Simulation summary

Formula; Symmetry; System; Theory; Remark; Result
clean GaAs(111)B-2×2; -; reaction SiH4(g) → SiH3* + H* (dissociative adsorption) at two atoms of one trimer (bare As and bare As), 1.66 nm² cell; r²SCAN+rVV10; -; "zero-point correction to the activation barrier (from the adsorbed state) -0.07 eV; zero-point correction to the transition-state energy (relative to the separated reactants) -0.03 eV; zero-point correction to the adsorption energy before reaction 0.03 eV"
gaseous TaCl4(SMe); -; name: tetrachloro(methanethiolato)tantalum; binary-encounter-Bethe (BEB) theory on G0W0 levels//ωB97X-D3(BJ); not checked against measurements; "electron-impact ionization rate coefficient (Maxwellian electrons, kT = 2 eV) 5.5e-16 m³/s; electron-impact ionization rate coefficient (Maxwellian electrons, kT = 3 eV) 5.1e-15 m³/s; electron-impact ionization rate coefficient (Maxwellian electrons, kT = 5 eV) 3.5e-14 m³/s; electron-impact ionization rate coefficient (Maxwellian electrons, kT = 10 eV) 1.8e-13 m³/s"
amorphous SiOCN containing 11 atomic percent hydrogen (modeled as Si₄₀O₄₀N₁₈C₁₀H₁₄); -; reaction Si-N + H2S → Si-SH + H-N of one molecule with one Si-N bond, single bond of length 1.72 Å chosen for a low saddle-point energy, nearest neighbours 1 O and 3 N for the attacked Si, 1 H and 2 Si for the leaving N, angles to the bond at the latter 116° and 116°; r²SCAN+rVV10; "the glass is a bond-switching model; the attacked bond doesn't fully break"; "zero-point correction to the transition-state energy (relative to the free gas and the empty glass) 0.13 eV; zero-point correction to the reaction energy (from the free gas and the empty glass) 0.19 eV"
non-crystalline Nb₂O₅; -; reaction Nb-O + HF → Nb-F + H-O of one molecule with one Nb-O bond, single typical site: bond length 2 Å, Nb under attack with 6 O neighbors, departing O with 2 Nb neighbors and a bond angle of 163°; r²SCAN+rVV10; a learned potential made the glass; "calculated gap of the cell at Γ (before the molecule comes) 3.30 eV; calculated gap of the cell at Γ (with the molecule beside it, before it reacts) 3.31 eV"
amorphous In-Ga-Zn-O (In:Ga:Zn = 3:2:1); -; "In atom (with a share of the trapped electrons; neighbours O at 2.12, 2.18, 2.20 and 2.32 Å; nearest metal Ga at 2.68 Å; 2.12 Å from the defect) at an O vacancy (charge 0; the missing O was bonded to 2 In, 1 Ga and 1 Zn; nearest metals Ga at 1.5 Å, In at 2.1 Å, In at 2.6 Å, Zn at 2.9 Å and Zn at 3.0 Å)"; r²SCAN ΔSCF; "not checked against measurements; a learned potential made the glass"; core-level In 3d binding-energy shift (relative to its element's mean in the defect-free film) -0.37 eV
extra Mo atom in amorphous sp²-bonded BN; -; q = +3, midgap Fermi level, mean over the most stable site in each supercell; r²SCAN+rVV10 on r²SCAN geometries; "not checked against measurements; the glass is a bond-switching model; the guest binds to a flaw of the glass in some cells; the glass settled further in some cells"; "solution energy (against bulk Mo) 5.47 eV; solution energy (against a free Mo atom) -0.51 eV"
MgO; Fm-3m; Pt on Mg's site, net spin 1 μB at charge +1 and 2 μB at charge 0; DD-r²SCAN; such values missed their lab check; emission width at 0 K (electron capture at charge +1) 0.89 eV
Ge (Fd-3m) with Zn on 3.12% of the Ge sites (1.4×10²¹ cm⁻³); -; periodic array of neutral dopants, at the undoped r2SCAN lattice, site symmetry -43m; r²SCAN; not checked against measurements; "mean nearest-neighbor distance of Zn 2.413 Å; displacement of Zn from the lattice site 0.00 Å; mean nearest-neighbor distance of the replaced atom in the undoped host 2.458 Å"
ZrO₂ (monoclinic, (010) orientation) between TiN(001) electrode layers; -; "Zr atom (bonded to 4 O at 1.92 to 2.10 Å, 1 Cl at 2.61 Å and 1 N at 2.87 Å; bonded to the added Cl; 2.8 Å into the monoclinic ZrO2(010) from the electrode's outer plane) at Cl on O's site (2.3 Å into the monoclinic ZrO2(010) from the electrode's outer plane) in a stack"; r²SCAN; "one small model of the interface; the stack has a lower, rebuilt form; includes a wider rearrangement of the stack; the stack's own moments are left out"; "Bader charge of Zr (ground state) 2.55 e; gain of electrons on the atom with a core hole (in the bands within about 1 eV of the Fermi level) 0.90"
the reaction (MeCp)* + O* → cyclo[C(CH2)CHCHCHCH]* + OH* on Ir(100); -; -; RPBE//rev-vdW-DF2; the barrier may be too low, as DFT didn't follow the whole path; activation barrier from the separately adsorbed reactants 0.72 eV
fluorinated monoclinic HfO₂(001) surface with 7.6 bridging F atoms per nm²; -; As atom (bonded to 3 H, and to Hf of the surface) of intact adsorbed AsH3, coverage = 0.95/nm2; HSE06 ΔSCF on r²SCAN+rVV10 geometries; "its lab check passed, but had no case like this; one of several forms of this termination; the surface is metastable, as it has a lower form; its calibration, in a metal, may not carry over"; core-level As 3d5/2 binding energy (from the vacuum level of the adsorbate-free surface, calibrated to one measured line) 48.99 eV
monoclinic ZrO2; P21/c; Sn on Zr's site, net spin 0 μB at charge 0 and 1 μB at charge -1; DD-r²SCAN; "one charge is never the lowest (negative U); such values missed their lab check"; "relaxation energy (charge 0, from the geometry of charge -1) 1.38 eV; Huang Rhys factor (charge 0, from the geometry of charge -1) 24; effective phonon energy (charge 0, along the 0/-1 configuration coordinate) 53 meV; effective phonon energy (charge -1, along the 0/-1 configuration coordinate) 41 meV"
free-standing rutile (P42/mnm) GeO₂(101) slab with 6 cation layers; -; 2×1 lateral supercell (A = 46 Å²), top and bottom surfaces each carrying 5 HF; one-shot HSE06 on r²SCAN+rVV10 orbitals and geometries; "not checked against measurements; some molecules are loosely bound and turn easily; sensitive to the arrangement of H; the k-mesh can miss a band edge"; "electron affinity (from the bulk band edge, face with the higher vacuum level) 5.34 eV; electron affinity (from the bulk band edge, face with the lower vacuum level) 4.82 eV"
cubic Ni1 Si2; Fm-3m; Sb_Ni; PBEsol on r²SCAN geometries; not checked against measurements; solution energy (against bulk Sb and bulk Ni) 5.58 eV
reconstructed, unterminated β-Si₃N₄(0001) slab; -; one impact of a neutral 25 eV Ar atom, impinging along the normal, 0.1 Å from the highest Si atom, its line 0.10 Å from an Si 0.6 Å down from the top and 1.66 Å from an N at the top, 0 K slab, depth counted downward from the host's highest atom, negative above it; r²SCAN molecular dynamics; one trajectory, not a mean; "kinetic energy of the projectile (at 56.2 fs) 2.01 eV; kinetic energy of the projectile (at 75.4 fs) 2.28 eV; kinetic energy of the projectile (at 95 fs) 2.32 eV; kinetic energy of the projectile (at 114.5 fs) 2.33 eV"
bare rutile SnO2(110); -; ordered monolayer of the phosphonic acid C6H7O3P (R-PO(OH)2 → RPO3H* + H*, R = phenyl, H* on a surface anion), 4.66 molecules per nm², 2 per cell; optB88-vdW on rev-vdW-DF2 geometries; "not checked against measurements; sensitive to the slab's thickness; not every molecule is bonded to the surface; protons moved, so the layer isn't quite the equation's product"; reaction energy per molecule (from the uncoated surface and the gas, negative if favourable) -3.01 eV
free-standing rutile (P42/mnm) TiO₂(110) slab with 6 cation layers; -; dopants in the middle layers: 1 Ge for Ti in a bare 2×1 cell of 38 Å²; r²SCAN on r²SCAN+rVV10 geometries; not checked against measurements; "solution energy (taking up rutile GeO2 and giving off rutile TiO2) 0.299 eV per Ge; magnitude of the change on doping in the vacuum-level step 0.02 eV"
gaseous SiH2(SH); -; name: dihydrido(sulfanyl)silicon; binary-encounter-Bethe (BEB) theory on G0W0 levels//ωB97X-D3(BJ); not checked against measurements; "total electron-impact ionization cross section at 70 eV 8.72 Å²; total electron-impact ionization cross section at 100 eV 8.02 Å²; total electron-impact ionization cross section at 200 eV 5.86 Å²; total electron-impact ionization cross section at 500 eV 3.22 Å²; total electron-impact ionization cross section at 1000 eV 1.90 Å²"
initially clean Al(100) surface with F at a coverage of 12.6 × 10¹⁴ cm⁻²; -; recoil ejection of F from the surface, topmost F, bonded to 2 Al atoms of the slab, initial velocity along the outward normal, 1.27 nm² supercell, T = 0 K; r²SCAN molecular dynamics; "this method missed its lab check on differences between elements' cohesive energies; the fragment may still share charge with the slab where its flight was stopped"; "threshold recoil energy 9.40 eV; ratio of the threshold recoil energy to the frozen-atom removal energy 1.18"
cubic As1 In1; F-43m; pure shear stress on the (110) plane in the [001] direction; r²SCAN; -; "volume change (at 1.4% shear strain) 0.0 %; volume change (at 3.5% shear strain) 0.0 %; volume change (at 7% shear strain) 0.0 %; volume change (at 10.5% shear strain) 0.0 %; volume change (at 14% shear strain) -0.1 %; volume change (at 17.5% shear strain) -0.1 %"
(2×1)-reconstructed Si(100) surface with one Si–NH₂ and one Si–H per dimer, all Si–NH₂ on the same side of the row; -; "F atom (bonded to Si of the surface; one of 2 alike) of reacted XeF2 (split into Xe (with no bond to the surface) and 2 × F (on Si)), coverage = 0.85/nm2"; r²SCAN on r²SCAN+rVV10 geometries; other products may be lower; "Bader charge of F (ground state) -0.86 e; Bader charge of F (with the core hole, counting its charge) -0.05 e; adsorbate's gain of Bader electrons with the core hole (which overstates the charge transfer) 0.20"
wurtzite ZnO; P6₃mc; Cu_Zn–Mg_Zn complex, charge 0, spin 1/2, about C1 symmetry, nucleus: Cu with 4 O at 1.89 to 2.04 Å, part of the defect and with the most spin; r²SCAN on HSE06 geometries; "transition-metal guests' couplings missed their lab check; much of the isotropic part may be the PAW potential's error; the orbital term is left out, and may be large"; isotropic ⁶³Cu hyperfine coupling a -191 MHz
cubic InP; F-43m; Cl_P, charge-neutral defect, Cl relaxed from the lattice site to an interstitial-like position next to a vacancy; HSE06 (partly with r²SCAN force constants) + T-matrix and Boltzmann transport; "the same calculation in r2SCAN missed its lab check; rough, as an atom is too loosely held to be harmonic"; "lattice thermal conductivity at 300 K (1e17 defects/cm³) 69.7 W/(m K); lattice thermal conductivity at 300 K (1e18 defects/cm³) 58.7 W/(m K); lattice thermal conductivity at 300 K (1e19 defects/cm³) 35.3 W/(m K); lattice thermal conductivity at 300 K (1e20 defects/cm³) 14.1 W/(m K)"
a bilayer of GaSe-type GaInS2 (S-In-Ga-S from the bottom) on SnSe2 sliding from AbC AccA to AbC BaaB stacking; -; sites lettered from the bottom, anions in capitals, strained to a common lattice; rev-vdW-DF2; "not checked against measurements; sensitive to the choice of valence shells"; "interlayer binding energy (in AbC AccA stacking) 16.50 meV/Å²; sliding barrier (out of AbC AccA stacking) 17.26 meV per unit cell; sliding barrier per area (out of AbC AccA stacking) 1.392 meV/Å²; sliding barrier (out of AbC BaaB stacking) 12.27 meV per unit cell; peak interlayer shear stress (out of AbC AccA stacking) 290 MPa"